Formula & Symmetry & System & Functional & Average nearest-neighbor outward relaxation at the defect site [Å] & Maximum displacement of a host atom from its unrelaxed position [Å] \\
\hline
Mg3ZnIn2 & P-62m & neutral In vacancy, 36-atom cell & r²SCAN & -0.068 & 0.129 \\